crystal & case & functional & remark & result \\
\hline
gas-phase reaction AlH(CH3)I → Al(CH3) + HI & - & RPBE//PBE0-D3(BJ) & the same calculation in ωB97M-V missed its lab check on main-group barriers; the saddle lies below the separated products & enthalpy of activation at 298 K for a single step 209.6 kJ/mol \\
vapor-phase ligand metathesis of In(CH3)3 with BCl3 giving In(CH3)2Cl and BCl2CH3 & - & PBE0-D3(BJ)//ωB97X-D3(BJ) & not checked against measurements & 298 K activation enthalpy for the singlet channel measured from the separated-reactant asymptote 14.2 kJ/mol \\
gas-phase reaction CH2CHCHCCH2 → CH2CCHCCH + H2 & - & ωB97M-V//PBE0-D3(BJ) & this method missed its lab check on main-group barriers & enthalpy of activation at 298 K for a single step 357.3 kJ/mol \\
protonolysis reaction Al(CH3)2Cl(g) + HCl(g) → Al(CH3)Cl2(g) + CH4(g) & - & PBE0-D3(BJ)//ωB97X-D3(BJ) & the same calculation in ωB97M-V missed its lab check on activation energies & 298 K activation enthalpy for the singlet channel measured from the separated-reactant asymptote -8.0 kJ/mol \\
the gas-phase reaction ZrCl3(OMe) → ZrHCl3 + HCHO & - & CCSD(T)//PBE0-D3(BJ) & not checked against measurements; the saddle lies below the separated products & ΔH‡ (298 K), one step 250.2 kJ/mol \\
the gas-phase reaction Pt(acac)2 → Pt(acac)(CH3) + CH3C(O)CHCO & acac: acetylacetonate & rev-vdW-DF2//PBE0-D3(BJ) & the same calculation in ωB97M-V missed its lab check on main-group barriers; the saddle lies below the separated products; a bond opens before this saddle, over an unknown barrier & enthalpy of activation at 298 K for a single step 165.3 kJ/mol \\
the gas-phase reaction AlCl2(NHiPr) → AlHCl2 + HN=CMe2 & - & ωB97M(2)//PBE0-D3(BJ) & not checked against measurements; the saddle lies below the separated products & ΔH‡ (298 K), one step 132.8 kJ/mol \\
gas-phase silylation Ni(CH2CHCH2)Cp + Si2H6 → Ni(SiH3)Cp + SiH3CH2CHCH2 & - & PW6B95-D3(BJ)//ωB97X-D3(BJ) & not checked against measurements; the saddle lies below the separated products & 298 K activation enthalpy for the singlet channel measured from the separated-reactant asymptote 52.5 kJ/mol \\